First-principles data

formula, case, functional, remark, ¹⁷O quadrupolar coupling constant C_Q [MHz]
non-crystalline InGaZnO4 formed by cooling at 270 kelvin per picosecond, "O atom (bonded to 2 In and 1 Zn at 1.87 to 2.15 Å), defect-free, quenched sample 5", LAK on r²SCAN geometries, such values missed their lab check; a learned potential made the glass, 2.41